Formula, System, Theory, Distance from Al to B (the 4 nearest B) [Å], Stretching force constant between Al and B (the 4 nearest B) [eV/Å²], Distance from Al to P (the 6 nearest P) [Å], Stretching force constant between Al and P (the 6 nearest P) [eV/Å²]
zinc-blende boron phosphide, "point defect Alᵢ, defect charge of +3", DFT-r2SCAN, 2.06, 8.7, 2.39, 6.4